Simulation summary

GGA-PBEsol gives Ti diffusion along the Σ13 (31-40)[0001] symmetric tilt grain boundary in hcp Ru (remark: the same calculation in r2SCAN missed its lab check) a segregation energy, E$_{seg}$, with respect to the most stable bulk site in Ru (negative for attraction) of -0.87 eV.